Computed values

We ran DFT (r2SCAN) on an O atom (bonded to 1 In, 1 Ga and 1 Zn; 3.12 Å from the defect) at an O vacancy holding one H (charge +1; as H on metal; the missing O was bonded to 2 Ga and 1 Zn; nearest metals Ga at 1.8 Å, Ga at 1.9 Å, Zn at 2.6 Å, Zn at 3.0 Å and Zn at 3.2 Å) in amorphous InGaZnO4 with a low mass density of 5.24 g cm⁻³ (remark: not checked against measurements; a learned potential made the glass; without the cell's charged background, about 0.2 eV higher per unit of positive charge; with the core hole its sign may differ) and found that its ΔEB(O 1s, initial state) with respect to the pristine-film O average is -0.32 eV and its initial-state contribution to the O 1s binding energy shift, referenced to the same atom with no defect present is 0.04 eV.